DFT results

| crystal | symmetry | method | remark | result |
|---|---|---|---|---|
| GaAl3GeO8 | No. 8 | DFT (PBEsol) | - | static dielectric constant 9.4 |
| MgZr2In | Fm-3m | DFT (PBEsol) | without LO-TO splitting | highest zone-center phonon frequency 250 cm⁻¹ |
| Ti2CaO5 | No. 5 | DFT (r2SCAN) | - | formation energy -3.37 eV per atom |
| HgSiF6 | No. 148 | PET-MAD-S 1.6 (machine-learned potential) | without LO-TO splitting | highest zone-center phonon frequency 684 cm⁻¹ |
| PtSn2S3Te3 | No. 156 | optB88-vdW | - | formation energy -0.26 eV per atom |
| BaSe3 | C2/m | DFT (r2SCAN) | - | shortest distance from Ba to another atom 3.394 Å |
| ZnRh2Ru | No. 65 | DFT (r2SCAN) | - | formation energy -0.06 eV per atom |
| W7Mo2 | No. 164 | EAM (force field) | - | lowest optical phonon at the zone centre (negative if imaginary) 107.3 cm⁻¹ |